DFT results

A Cu interstitial adjacent to a Ba dopant on a Hf site in baddeleyite-type HfO2 (charge -3, atom: Cu with 3 O at 1.94 to 2.47 Å and 4 Hf at 2.57 to 2.78 Å, part of the defect) was studied in r2SCAN ΔSCF (remark: such values missed their lab check, which had only other elements), where its Cu 2p XPS chemical shift vs. Cu on the Hf site (q = -3) equals 2.10 eV, its Cu 2p BE shift due to initial-state effects, relative to the Cu-on-Hf defect at q = -3 equals 2.84 eV and its final-state component of the Cu 2p CLS (vs. Cu_Hf with q = -3) equals -0.74 eV.